crystal & case & functional & remark & thermochemical threshold E_th(0 K) [eV] \\
\hline
gas-phase dissociative electron attachment e⁻ + GeH3(NEt2) → GeH3 + NEt2⁻ & - & r2SCAN-D4//ωB97X-D3(BJ) & not checked against measurements & 2.05 \\
gas-phase DEA channel Zr(OH)3 + e⁻ → Zr(OH)2 + OH⁻ & - & PBE0-D3(BJ)//ωB97X-D3(BJ) & not checked against measurements; a ground state's spin is unsure & 3.97 \\
gas-phase dissociative electron attachment e⁻ + Ir(hfac)(CO) → Ir(CO) + hfac⁻ & hfac: hexafluoroacetylacetonato & r2SCAN-D4//ωB97X-D3(BJ) & not checked against measurements & -0.12 \\
gas-phase ion-pair formation e⁻ + InMe2(SH) → InMe2⁺ + SH⁻ + e⁻ & - & B2GP-PLYP-D3(BJ)//ωB97X-D3(BJ) & not checked against measurements & 7.00 \\
electron ionization of gaseous Mo(CO)(N2) with neutral loss of Mo(N2) to leave CO⁺ and 2 free electrons & - & r2SCAN-D4//ωB97X-D3(BJ) & not checked against measurements; a ground state's spin is unsure; a ligand is only loosely held, with no true bond & 15.48 \\
gas-phase dissociative ionization e⁻ + YH(vinyl)2 → Y(vinyl)2 + H⁺ + 2 e⁻ & - & B2GP-PLYP-D3(BJ)//ωB97X-D3(BJ) & not checked against measurements & 16.59 \\
the gas-phase dissociative electron attachment e⁻ + MoHF4 → MoHF3⁻ + F & - & PBE0-D3(BJ)//ωB97X-D3(BJ) & not checked against measurements & 2.34 \\
the gas-phase ion-pair formation e⁻ + GeH2(OMe) → GeH(OMe)⁺ + H⁻ + e⁻ & - & r2SCAN-D4//ωB97X-D3(BJ) & not checked against measurements & 9.81 \\
the gas-phase dissociative electron attachment e⁻ + H2SO4 → HOSO3⁻ + H & parent molecule: sulfuric acid & CCSD(T)//ωB97X-D3(BJ) & not checked against measurements & -0.12 \\
Zn(SH)⁻ + SH channel of dissociative attachment to Zn(SH)2 in the gas phase & - & r2SCAN-D4//ωB97X-D3(BJ) & not checked against measurements & 1.87 \\
the gas-phase dissociative ionization e⁻ + CClBrI → CClI⁺ + Br + 2 e⁻ & - & CCSD(T)//ωB97X-D3(BJ) & not checked against measurements & 10.87 \\
the gas-phase ion-pair formation e⁻ + MgH(NH2) → MgH⁺ + NH2⁻ + e⁻ & - & CCSD(T)//ωB97X-D3(BJ) & not checked against measurements & 9.86 \\
the gas-phase ion-pair formation e⁻ + BOCl → BCl⁺ + O⁻ + e⁻ & - & PBE0-D3(BJ)//ωB97X-D3(BJ) & not checked against measurements & 16.58 \\
electron-induced heterolysis InCl(NH2)2 → InCl(NH2)⁺ + NH2⁻ in the gas phase & - & B2GP-PLYP-D3(BJ)//ωB97X-D3(BJ) & not checked against measurements & 9.73 \\
dissociative electron attachment to gas-phase TaOF2 yielding O⁻ and TaF2 & - & PBE0-D3(BJ)//ωB97X-D3(BJ) & not checked against measurements; a ground state's spin is unsure & 6.43 \\
gas-phase dissociative electron attachment e⁻ + Mo(NMe2)2 → Mo(NMe2)⁻ + NMe2 & - & ωB97M-V//ωB97X-D3(BJ) & not checked against measurements & 2.46 \\
gas-phase ion-pair formation e⁻ + SiCpH3 → SiCpH2⁺ + H⁻ + e⁻ & - & ωB97M-V//ωB97X-D3(BJ) & not checked against measurements & 9.15 \\
electron ionization of gaseous C2F3I with neutral loss of CFI to leave CF2⁺ and 2 free electrons & parent molecule: trifluoroiodoethylene & ωB97M-V//ωB97X-D3(BJ) & - & 15.09 \\
SiH3⁻ formation via the gas-phase ion-pair process In(SiH3) + e → SiH3⁻ + In⁺ + e & - & CCSD(T)//ωB97X-D3(BJ) & not checked against measurements & 6.40 \\
gas-phase electron-impact dissociative ionization IrF(CO)3 + e⁻ → F⁺ + Ir(CO)3 + 2e⁻ & - & ωB97M-V//ωB97X-D3(BJ) & not checked against measurements & 22.16 \\
gas-phase dissociative ionization e⁻ + OMCTS → C7H21O4Si4 (SMILES C[Si]1O[Si](C)(C)O[Si](C)(C)O[Si](C)(C)O1) + CH3⁺ + 2 e⁻ & parent molecule: octamethylcyclotetrasiloxane & r2SCAN-D4//ωB97X-D3(BJ) & not checked against measurements & 13.93 \\
gas-phase ion-pair formation e⁻ + Ta(NtBu)(OH)3 → Ta(OH)3⁺ + NtBu⁻ + e⁻ & - & ωB97M-V//ωB97X-D3(BJ) & not checked against measurements & 11.81 \\
ion-pair production in the gas phase (e + HfOBr → HfO⁺ + Br⁻ + e) & - & r2SCAN-D4//ωB97X-D3(BJ) & not checked against measurements & 8.39 \\
the gas-phase dissociative ionization e⁻ + GeH3(NH2) → GeH3 + NH2⁺ + 2 e⁻ & - & r2SCAN-D4//ωB97X-D3(BJ) & not checked against measurements & 14.39 \\
Re(NH2)(g) + e⁻ → Re(g) + NH2⁻(g) & - & B2GP-PLYP-D3(BJ)//ωB97X-D3(BJ) & not checked against measurements & 2.01 \\
the gas-phase ion-pair formation e⁻ + TaOBr2 → TaBr2⁺ + O⁻ + e⁻ & - & r2SCAN-D4//ωB97X-D3(BJ) & not checked against measurements & 14.28 \\
gas-phase ion-pair formation e⁻ + Si(NH2)(NMe2) → Si(NMe2)⁺ + NH2⁻ + e⁻ & - & PBE0-D3(BJ)//ωB97X-D3(BJ) & not checked against measurements & 10.06 \\
gas-phase dissociative electron attachment e⁻ + PhCF3 → C7H5F2⁻ (SMILES F[C](F)c1ccccc1) + F & parent molecule: trifluoromethylbenzene & PBE0-D3(BJ)//ωB97X-D3(BJ) & not checked against measurements & 4.00 \\
gas-phase dissociative electron attachment e⁻ + nPrCOOH → CH3CH2CH2CO2⁻ + H & parent molecule: butyric acid & ωB97M-V//ωB97X-D3(BJ) & not checked against measurements & 1.38 \\
gas-phase dissociative ionization e⁻ + AlH2(iBu) → AlH(iBu)⁺ + H + 2 e⁻ & - & CCSD(T)//ωB97X-D3(BJ) & not checked against measurements & 9.77 \\
gas-phase dissociative electron attachment e⁻ + 1-C4F8 → CF2CFCF2 + CF3⁻ & parent molecule: octafluoro-1-butene & B2GP-PLYP-D3(BJ)//ωB97X-D3(BJ) & not checked against measurements & 1.98 \\
dissociative electron capture by gaseous CrOF to give CrO⁻ and atomic fluorine & - & ωB97M-V//ωB97X-D3(BJ) & not checked against measurements; a ground state's spin is unsure & 4.43 \\